We ran DFT-r2SCAN on the Ge-C pair ($\mathrm{Ge_{Si}}$–$\mathrm{C_{Si}}$) in α-quartz silicon dioxide [P3$_2$21, #154] (charge 0, atom: C with 4 O at 1.39 to 1.41 Å, part of the defect) and found that its ground-state Bader charge of C is 2.31 e.